Calculated properties

crystal  space group  theory  remark  result
Br₃CsGa  C2/m  PET-OMat-S (machine-learned potential)  -  shear modulus (Hill average) 2.30 GPa; Young's modulus (Hill average) 6.04 GPa; Poisson's ratio (Hill average) 0.312; longitudinal speed of sound in a polycrystal 1.577 km/s; transverse speed of sound in a polycrystal 0.824 km/s; elastic Debye temperature 78.12 K
AlAsPSc  Cc  PET-OMat-S (machine-learned potential)  -  shear modulus (Hill average) 15.77 GPa; Young's modulus (Hill average) 43.70 GPa; Poisson's ratio (Hill average) 0.386; longitudinal speed of sound in a polycrystal 5.332 km/s; transverse speed of sound in a polycrystal 2.299 km/s; elastic Debye temperature 265.4 K
BaMgRb₂Sb₂  P4̄m2  PET-OMAD-S (machine-learned potential)  -  shear modulus (Hill average) 7.31 GPa; Young's modulus (Hill average) 19.24 GPa; elastic constant C11 26.26 GPa; elastic constant C12 14.66 GPa; elastic constant C13 12.00 GPa; elastic constant C33 27.61 GPa
AuInRhY  Pmmm  MACE-MPA-0 (machine-learned potential)  doubtful: it relaxed to a cell whose proportions differ from the given one's by over 8%  shear modulus (Hill average) 31.11 GPa; Young's modulus (Hill average) 83.80 GPa; Poisson's ratio (Hill average) 0.347; longitudinal speed of sound in a polycrystal 3.558 km/s; transverse speed of sound in a polycrystal 1.724 km/s; elastic Debye temperature 212.6 K
ZrTiAu  I4mm  PET-OMat-S (machine-learned potential)  -  shear modulus (Hill average) 50.25 GPa; Young's modulus (Hill average) 132.6 GPa; elastic constant C11 192.3 GPa; elastic constant C12 71.02 GPa; elastic constant C13 103.8 GPa; elastic constant C33 157.9 GPa
Cd₃Ru₂Ti₆Zn  I4mm  MACE-MPA-0 (machine-learned potential)  doubtful: it relaxed to a cell whose proportions differ from the given one's by over 8%  shear modulus (Hill average) 40.61 GPa; Young's modulus (Hill average) 108.0 GPa; highest zone-centre vibration of the computed cell 245.9 cm⁻¹; energy of mixing from Ti3RuZn2 and Ti3RuCd2 in the P4/mmm structure 20.86 meV/atom; Poisson's ratio (Hill average) 0.330; longitudinal speed of sound in a polycrystal 4.704 km/s
AlPtW₆  Pm3̄  PET-MAD-S 1.6 (machine-learned potential)  -  shear modulus (Hill average) 136.6 GPa; Young's modulus (Hill average) 344.4 GPa; elastic constant C11 511.9 GPa; elastic constant C12 103.6 GPa; elastic constant C44 103.8 GPa; Poisson's ratio (Hill average) 0.261
ordered Sb₂Te₂.₇₅S₀.₂₅  Pm  PET-OMat-S+D3(BJ) (machine-learned potential)  -  shear modulus (Hill average) 10.13 GPa; Young's modulus (Hill average) 27.02 GPa; highest zone-centre vibration of the computed cell 249.1 cm⁻¹; energy of mixing from Sb2S3 and Sb2Te3 in the Pnma structure 8.039 meV/atom; Poisson's ratio (Hill average) 0.334
Cd₃STe₃Zn  R3m  GGA-PBEsol  -  shear modulus (Hill average) 16.39 GPa; Young's modulus (Hill average) 44.05 GPa; elastic constant C11 72.60 GPa; elastic constant C12 34.65 GPa; elastic constant C13 32.23 GPa
Al₂As₂GaSb  P3m1  GGA-PBEsol  -  shear modulus (Hill average) 34.87 GPa; Young's modulus (Hill average) 88.22 GPa; elastic constant C11 113.4 GPa; elastic constant C12 39.04 GPa; elastic constant C13 32.95 GPa; elastic constant C33 126.2 GPa
CuPt₂Y₂  Immm  GGA-PBEsol  -  shear modulus (Hill average) 35.94 GPa; Young's modulus (Hill average) 98.54 GPa; Drude plasma energy (mean over directions) 3.474 eV; resistivity times mean free path, ρλ (mean over directions) 19.65 10⁻¹⁶ Ω m²; Poisson's ratio (Hill average) 0.371; longitudinal speed of sound in a polycrystal 4.041 km/s
InB3N4  Cm  SevenNet-l3i5 (machine-learned potential)  -  shear modulus (Hill average) 80.19 GPa; Young's modulus (Hill average) 205.2 GPa; Poisson's ratio (Hill average) 0.279; longitudinal speed of sound in a polycrystal 7.512 km/s; transverse speed of sound in a polycrystal 4.158 km/s; elastic Debye temperature 660.7 K
AlAs₅Ga₂In₂  Cm  GGA-PBEsol  -  shear modulus (Hill average) 34.65 GPa; Young's modulus (Hill average) 87.98 GPa; highest zone-centre vibration of the computed cell 347.2 cm⁻¹; energy of mixing from Al3Ga2As5 and In3Ga2As5 in the Imm2 structure 2.394 meV/atom; Poisson's ratio (Hill average) 0.270; Vickers hardness (empirical estimate) 5.232 GPa
barium thioaluminate  I422  r²SCAN  -  shear modulus (Hill average) 21.68 GPa; Young's modulus (Hill average) 54.26 GPa; elastic constant C11 58.00 GPa; elastic constant C12 19.44 GPa; elastic constant C13 18.49 GPa
In4Co4BiSb3  P-43m  MACE-MPA-0 (machine-learned potential)  -  shear modulus (Hill average) 35.30 GPa; Young's modulus (Hill average) 90.99 GPa; elastic constant C11 134.2 GPa; elastic constant C12 40.55 GPa; elastic constant C44 29.19 GPa; Poisson's ratio (Hill average) 0.289
Ir₃MoRu₃Ta  P6̄m2  PET-OMAD-S (machine-learned potential)  -  shear modulus (Hill average) 159.7 GPa; Young's modulus (Hill average) 409.2 GPa; elastic constant C11 526.3 GPa; elastic constant C12 211.0 GPa; elastic constant C13 182.3 GPa; elastic constant C33 600.8 GPa